First-principles data

We ran LDA on rhombohedral Mn$_3$FeSi$_4$ (space group R3) (shear strain of +4.5% between the [0001] and [11$\bar{2}$0] directions) and found that its average nearest-neighbor distance is 2.243 Å, its shortest Mn–neighbor distance in the first coordination shell is 2.231 Å and its largest Mn–ligand distance in the first coordination shell is 2.781 Å.
We ran SCAN on cubic hafnium(IV) carbide (space group Fm$\bar{3}$m) (using the TiC cell parameters) and found that its N(E) within ~0.2 eV of E$_F$ is 0.115 states/eV per atom.